Crystal, Space group, Case, Functional, Remark, Result
the gas-phase dissociative ionization e⁻ + SeH(tBu) → Se(tBu) + H⁺ + 2 e⁻, -, -, CCSD(T)//ωB97X-D3(BJ), not checked against measurements, thermochemical threshold energy at 0 K 16.84 eV
reactant complex of the gas-phase oxidative addition Ir(acac)(cod) + HI → IrH(acac)(cod)I, -, "singlet; acac: acetylacetonate, cod: 1,5-cyclooctadiene", PW6B95-D3(BJ)//ωB97X-D3(BJ), not checked against measurements, enthalpy at 298 K relative to the separated reactants -49.2 kJ/mol
Si-I, -, "Ga-C pair (Ga_Si–C_i), in its lowest form at each charge", DD-r2SCAN, -, lowest principal value of the elastic dipole (positive if it expands the crystal) (charge 0) -4.1 eV; middle principal value of the elastic dipole (positive if it expands the crystal) (charge 0) 8.7 eV; highest principal value of the elastic dipole (positive if it expands the crystal) (charge 0) 15.6 eV
c-Si (Fd-3m) containing 1.5×10²¹ Ga atoms per cm³ on lattice sites (3.12 at.%), -, "periodic array of neutral dopants, at the undoped r2SCAN lattice, no spin-orbit coupling", TASK on r2SCAN geometries, not checked against measurements, Fermi level below the valence band edge (undoped host with as many holes in rigid bands) 0.445 eV; density of states at the Fermi level (undoped host with as many holes in rigid bands) 5.7e+21 per eV per cm³
formation of the As(CF3)⁺/H⁻ ion pair (cation rearranged) in electron collisions with free AsH(CF3) molecules, -, -, r2SCAN-D4//ωB97X-D3(BJ), not checked against measurements, thermochemical threshold energy at 0 K 10.77 eV
amorphous SiO2 with 4.1 OH per nm², -, "reaction O-H* + Ru(tmm)(CO)3 → O-Ru(CO)3(tmm·H)* (Ru(tmm)(CO)3 = tricarbonyl(trimethylenemethane)ruthenium) at a full inhibitor layer of 2,2,6,6-tetramethyl-3,5-heptanedione (enol) (bound by Hthd + OH* → C11H19O2* + H2O; 1.4 per nm²), 1.45 nm² cell, gas at 10 Pa", transition-state theory on ωB97M-V//r2SCAN+rVV10, "not checked against measurements; an unconfirmed saddle; one patch of a glass that a learned potential made; the product can fall back, so it assumes a further step that takes 1 s; the reference layer relaxed to a lower form; the slab has a lower form; with estimated vibrations", "log10 of the net rate per site in s⁻¹, ignoring competing reactions (150 °C) -19.7; log10 of the net rate per site in s⁻¹, ignoring competing reactions (250 °C) -18.7; log10 of the net rate per site in s⁻¹, ignoring competing reactions (350 °C) -18.0"
orthorhombic RhTaP, Pnma, "r2SCAN structure, axes b < a < c", PBEsol + Boltzmann transport with a constant mean free path, not checked against measurements, "transverse orbital magnetoresistance Δρ/ρ (averaged over three axes, with field times mean free path at 100 T nm) 2.2 %; transverse orbital magnetoresistance Δρ/ρ (averaged over three axes, with field times mean free path at 1000 T nm) 58 %; longitudinal orbital magnetoresistance Δρ/ρ (averaged over three axes, with field times mean free path at 100 T nm) 1.7 %; longitudinal orbital magnetoresistance Δρ/ρ (averaged over three axes, with field times mean free path at 1000 T nm) 36 %"
"Si2H6* + F* → SiH3SiH2* + HF* on Si-terminated RhSi(011) (MnP-type, b < a < c)", -, -, harmonic transition-state theory on RPBE//rev-vdW-DF2, "the barrier may be far too high, as the path may not begin at the reactant's lowest pose; probably too high; only an estimate, as no saddle converged", "log10 of the forward rate constant in s⁻¹ (200 °C, per site at unit coverages) 5.1; log10 of the forward rate constant in s⁻¹ (300 °C, per site at unit coverages) 7.0; log10 of the forward rate constant in s⁻¹ (400 °C, per site at unit coverages) 8.3"
clean (110) facet of W, -, "reaction [C2H6N]* + HfCp2Me2 → Me* + [C2H6N]Hf(C5H5)2Me (HfCp2Me2 = bis(cyclopentadienyl)dimethylhafnium) at a full inhibitor layer of bis(dimethylamino)dimethylsilane (bound by SiMe2(NMe2)2 → SiC4H12N* + C2H6N*; 1.3 per nm²), 1.48 nm² cell, gas at 10 Pa", transition-state theory on rev-vdW-DF2//r2SCAN+rVV10, not checked against measurements; with estimated vibrations, Arrhenius activation energy of the reaction from the adsorbed state (250 °C) 1.88 eV; log10 of the rate constant of the reaction from the adsorbed state in s⁻¹ (250 °C) -8.1; log10 of the reverse rate constant in s⁻¹ (250 °C) -6.0; Arrhenius activation energy of desorption of the gaseous product (250 °C) 0.90 eV; log10 of the rate constant of desorption of the gaseous product in s⁻¹ (250 °C) 12.6; log10 of the reaction probability per collision (250 °C) -20.9
reaction Ru(dmpd)2* + H* → Ru(dmpd)* + Hdmpd* on Ru(0001), -, "Hdmpd: 2,4-dimethyl-1,3-pentadiene, dmpd: 2,4-dimethylpentadienyl", harmonic transition-state theory on rev-vdW-DF2, "this method missed its lab check on barriers; the saddle is only one stage's, and another may be higher; DFT didn't follow the whole path", "log10 of the forward rate constant in s⁻¹ (200 °C, per site at unit coverages) 4.6; log10 of the forward rate constant in s⁻¹ (300 °C, per site at unit coverages) 6.1; log10 of the forward rate constant in s⁻¹ (400 °C, per site at unit coverages) 7.2; log10 of the backward rate constant in s⁻¹ (300 °C, per site at unit coverages) -18.6"
Sr-Ge co-doped wurtzite AlN with 8.33% Sr and 8.33% Ge on the cation sites, -, "stress-free, one quasi-random Al40Sr4Ge4N48 cell, single domain", r2SCAN+rVV10, -, clamped-ion piezoelectric constant e33 -0.47 C/m²; internal-strain part of the piezoelectric constant e33 1.79 C/m²; clamped-ion elastic constant C33 434 GPa
Σ19 (532)[-111] symmetric tilt grain boundary in CsCl-type RhAl, -, -, GGA-PBEsol, not checked against measurements, grain boundary energy 1.296 J/m²
the reaction Ir(EtCp)(cod)* → Ir(cod)* + (EtCp)* on Ir(111) precovered with 1.2 (EtCp) per nm², -, "1.61 nm² cell, cod: 1,5-cyclooctadiene", harmonic transition-state theory on optB88-vdW//rev-vdW-DF2, "the same calculation in rev-vdW-DF2 missed its lab check on clean surfaces' barriers; the barrier may be too high, as the path starts above the reactants' lowest state; the saddle is mainly another motion than the bond's breaking; may be too fast, as any rise to the separated fragments isn't counted", log10 of the forward rate constant in s⁻¹ (200 °C) -0.8; log10 of the forward rate constant in s⁻¹ (300 °C) 1.6; log10 of the forward rate constant in s⁻¹ (400 °C) 3.2
low-density non-crystalline InGaZnO4 (mass density 5.24 g/cm³), -, "Ga atom (neighbours O at 1.81, 1.91 and 1.92 Å; nearest metal Zn at 2.75 Å; 1.82 Å from the defect) with the most spin in its sphere at an O vacancy (charge +1; the missing O was bonded to 2 Ga and 1 Zn; nearest metals Ga at 1.8 Å, Ga at 1.8 Å, Zn at 2.1 Å, Zn at 2.9 Å and Zn at 3.6 Å)", HSE06 on r2SCAN geometries, a learned potential made the glass; the structure isn't a minimum in HSE06; this form is never the stable one in HSE06, net s spin on the atom (in its PAW sphere) 0.136 electrons; net p spin on the atom (in its PAW sphere) 0.127 electrons; net d spin on the atom (in its PAW sphere) 0.006 electrons
A15 Mo3Ge, -, "averaged over orientations, single crystal with fully diffuse surfaces", r2SCAN + spin-orbit coupling + a Boltzmann size-effect model, not checked against measurements; its bulk resistivity comes from a calculation that missed its lab check, thin-film resistivity at 295 K (5 nm thick) 24.5 μΩ cm; thin-film resistivity at 295 K (10 nm thick) 19.9 μΩ cm; thin-film resistivity at 295 K (20 nm thick) 17.6 μΩ cm; thin-film resistivity at 295 K (50 nm thick) 16.3 μΩ cm
the hcp Ru(0001) / Pd3Si-terminated Fe2P-type Pd2Si(0001) junction, -, "listed from the bottom up, matched at 16:3 surface cells, strained by up to 1.8%, each crystal's close-packed rows turned from the last one's by 21°", r²SCAN, this method missed its lab check; an idealized interface, work of adhesion (between the lower Ru and the upper Pd2Si) 3.26 J/m²
cubic Cu, Fm-3m, "Al_Cu + C_i defect complex, 108-site supercell", r²SCAN, not checked against measurements; may not be converged with the k-mesh, "binding energy (of the most stable configuration found, positive if they attract) 0.012 eV"
bare MgO(100) slab, -, "etch step CH3Cl(g) → CH3 (on 1 O) + Cl (on 1 Mg) (CH3Cl breaking its C-Cl bond), 1.41 nm² cell", r2SCAN+rVV10, -, Cl-C distance at the transition state (a bond that the reaction breaks) 2.48 Å; lower bound on the transition state's imaginary frequency 416 cm-1
gas-phase reaction Si(OMe)3(OiPr) → Si(OH)(OMe)3 + propene, -, -, ωB97M-V//PBE0-D3(BJ), not checked against measurements, reaction enthalpy at 298 K 63.5 kJ/mol; Gibbs energy of reaction at 298 K and 1 bar 9 kJ/mol; Gibbs energy of reaction at 500 K and 1 bar -31 kJ/mol; Gibbs energy of reaction at 700 K and 1 bar -71 kJ/mol
wurtzite AlN, P63mc, "Ge incorporated on the Al sublattice (Ge_Al), charge 0, spin 1/2, about Cs symmetry, nucleus: Al with 4 N at 1.86 to 1.89 Å, 3.2 Å from the atom with the most spin", r2SCAN on HSE06 geometries, this charge is never the stable one; the isotropic part lacks core polarization, isotropic ²⁷Al hyperfine coupling a 20.8 MHz; axial ²⁷Al hyperfine coupling b (A∥ = a + 2b) 1.99 MHz
fluorinated (-111) surface of monoclinic ZrO2 with 18.0 F atoms per nm², -, surface O atom (bonded to 3 Zr; 1.9 Å below the surface's top heavy atom; one of 3 alike), HSE06 ΔSCF on r2SCAN+rVV10 geometries, "its lab check passed, but had no case like this; the surface is metastable, as it has a lower form", "core-level O 1s binding energy (from the vacuum level, calibrated to one measured line) 538.18 eV; core-level O 1s binding-energy shift (relative to the substrate's own line) 0.54 eV"
In2O3 in the amorphous phase, -, "In atom (bonded to 6 O at 2.13 to 2.29 Å), defect-free, quenched sample 1", r²SCAN, "such values missed their lab check, which had only other elements; a learned potential made the glass", quadrupole coupling C_Q of ¹¹⁵In 155 MHz; field-gradient asymmetry η 0.40
the reaction Ni(CH2CHCH2)(Cp)* + H* → Ni(Cp)* + CH3CHCH2* on Ni-terminated δ-Ni2Si(100) (axes b < a < c), -, -, harmonic transition-state theory on rev-vdW-DF2, "this method missed its lab check on barriers; only an estimate, as no saddle converged", "log10 of the forward rate constant in s⁻¹ (200 °C, per site at unit coverages) 5.0; log10 of the forward rate constant in s⁻¹ (300 °C, per site at unit coverages) 6.5; log10 of the forward rate constant in s⁻¹ (400 °C, per site at unit coverages) 7.5; log10 of the backward rate constant in s⁻¹ (300 °C, per site at unit coverages) 1.0"
a-In–Ga–Zn–O with cation ratio In:Ga:Zn = 2:2:1, -, "In atom (neighbours O at 2.11, 2.12, 2.14, 2.17 and 2.18 Å; nearest metal Zn at 3.13 Å; 3.02 Å from the defect) at interstitial H (charge +1; as a hydroxyl; nearest metals In at 2.5 Å, In at 2.7 Å, In at 2.7 Å, In at 2.7 Å and Zn at 2.7 Å)", LAK on r2SCAN geometries, "such values missed their lab check, which had only other elements; a learned potential made the glass; includes a lasting rearrangement of the glass", quadrupole coupling C_Q of ¹¹⁵In 255 MHz; field-gradient asymmetry η 0.57
uncovered (110) face of molybdenum, -, "C atom (bonded to 3 H and C; one of 3 alike) of intact adsorbed tBuCOOH, coverage 0.89 per nm²", r2SCAN on r2SCAN+rVV10 geometries, -, "Bader charge of C (ground state) -0.04 e; Bader charge of C (with the core hole, counting its charge) -1.12 e; adsorbate's gain of Bader electrons with the core hole (which overstates the charge transfer) 0.40; range of the initial-state C 1s shifts over the like atoms (highest less lowest) 0.29 eV"
wurtzite ZnO with Mg on 50% of the cation sites, -, "(0001) film at +1% biaxial strain, one quasi-random Zn24Mg24O48 cell", r²SCAN, the same calculation in r2SCAN+rVV10 missed its lab check, optical permittivity perpendicular to c 3.39; optical permittivity along c 3.45
m-HfO2, -, "Mg incorporated on the Hf sublattice (Mg_Hf), net spin 0 μB at charge 0 and 1 μB at charge -1", HSE06, one charge is never the lowest (negative U), mass-weighted displacement ΔQ between the charge states (0/-1) 5.76 amu^½ Å; largest displacement of an atom between the charge states (0/-1) 0.84 Å
"Al0.5Ga0.5As (110) surface, otherwise clean", -, "reaction CH3* + H* → CH4(g) (recombinative desorption) at two bonded surface atoms (Ga-CH3 and As-H), 1.36 nm² cell", transition-state theory on RPBE//r2SCAN+rVV10, r2SCAN+rVV10 missed its lab check on barriers; a higher saddle may lie on the way; one random arrangement of the alloy, log10 of the rate constant of crossing the barrier in s⁻¹ (400 °C) 2.3; log10 of the rate constant of crossing the barrier in s⁻¹ (550 °C) 4.2; log10 of the rate constant of crossing the barrier in s⁻¹ (700 °C) 5.6
anatase TiO2 supercell of 8 formula units with 1 La and 1 P substituting for Ti, -, "lowest arrangement found, stress-free, space group P1, the ideal anatase cell's axes a ≤ b", LDA, the same calculation in PBEsol on the r2SCAN+rVV10 structure missed its lab check; the anatase cell is probably only metastable; the anatase cell is partly reconstructed, optical permittivity along a 5.55; optical permittivity along b 4.86; optical permittivity along c 4.85
"RuO2(110) from a bare start, with 0.9 O per nm² substituted, each by 2 Cl", -, "reaction O(surface) + 2 HCl(g) → 2 Cl(surface) + H2O(g), 1.18 nm² cell", RPBE//r2SCAN+rVV10, not checked against measurements; its electronic state is in doubt, mean reaction energy (from zero up to this coverage) -1.63 eV
gaseous Si2⁺, -, "quartet, cation of: disilicon", PBE0-D3(BJ)//ωB97X-D3(BJ), "the doublet is spin-contaminated, so the true gap may differ much", electronic energy of the doublet relative to the quartet 0.27 eV
hexagonal La2O3, P-3m1, "Ge on La's site next to a vacancy of La, in its lowest form at each charge", HSE06, not checked against measurements, "slope of the formation energy with tensile biaxial strain in the (001) plane (charge -2, Fermi level at the valence band top) 128 meV/%; slope of the formation energy with tensile strain under uniaxial stress along [100] (charge -2, Fermi level at the valence band top, minimum over orientations) 6 meV/%; slope of the formation energy with tensile strain under uniaxial stress along [100] (charge -2, Fermi level at the valence band top, maximum over orientations) 29 meV/%"